DFT results

Within one-shot HSE06 on r²SCAN+rVV10 orbitals and geometries, a free-standing (111) film of 5 cation layers cut from monoclinic (P21/c) HfO2 (at -1.5% biaxial strain, bare) (remark: not checked against measurements; the k-mesh can miss a band edge) is found to have a bulk-referenced electron affinity (average of the two surfaces) of 2.36 eV.
a free-standing (010) film of 6 cation layers cut from monoclinic (P21/c) ZrO2 (with 1 × (3 O replaced by 2 N) on each face per 27 Å² cell) was studied in r²SCAN+rVV10 (remark: not checked against measurements; the k-mesh can miss a band edge), where its bulk-referenced electron affinity (average of the two surfaces) equals 3.93 eV.
an antipolar Pbca Hf0.5Zr0.5O2 (010) slab in vacuum (6 cation layers) (-3% equibiaxial strain, adsorbate-free, plane-by-plane Hf/Zr alternation, hkl relative to a 10.0 × 5.2 × 5.1 Å cell) was studied in r²SCAN+rVV10 (remark: not checked against measurements; the k-mesh can miss a band edge), where its bulk-referenced electron affinity (average of the two surfaces) equals 3.68 eV.